Calculated properties

BaAu2SnS4 [C2221] by a fit to the RPA's screening (on r2SCAN's bands) → inverse range of the screening 1.25 Å⁻¹
triclinic Zr6RuO(1-11) surface [P-1, No. 2] by r²SCAN → work function 3.09 eV
triclinic AgCu3Al4Se8 [P1, No. 1] by r2SCAN+rVV10 → shear modulus 27 GPa, Young's modulus 72 GPa
MnZr(BO3)2 [R-3] by r2SCAN+U → energy of formation -2.92 eV per atom
Cu2Sb-type MnAlGe [P4/nmm, No. 129] by r²SCAN → largest atomic moment 2.56 μB, magnetisation 0.62 T, size of the spin polarisation at Fermi level 45 %, lead of parallel spins over the best other order 24 meV per magnetic atom [experiment: ordered moment 1.7 μB (Cu2Sb type, for Mn, M(I) site), saturation magnetisation 0.369 T (tetragonal, single crystal, 298 K, magnetization curves)]
tetragonal NdRe2Si2B [P4/mmm, No. 123] by r²SCAN → density 10.21 g/cm³, energy above competing phases 34 meV/atom, states at Fermi level 0.47 per eV per atom
rhombohedral TiVO3(01-12) surface [R-3, No. 148] by r²SCAN → ionization potential 3.59 eV
monoclinic Sc2Ti3Ge4 [P21/c, No. 14] by r²SCAN → shear modulus 78 GPa, Young's modulus 189 GPa
orthorhombic Ba2TmInSe5 [Cmc21, No. 36] by r2SCAN+rVV10 (remark: 4f moments left out) → net moment 0.00 μB per atom
rhombohedral MnHfBr6 [R3, No. 146] by HSE06 → computed band gap 3.79 eV
trigonal SrGe2(01-11) surface by r²SCAN → adsorption energy of whole H2 in r2SCAN -0.10 eV
Sn2Te5 [C2/m], (10-1) surface by r²SCAN → surface energy 0.15 J/m²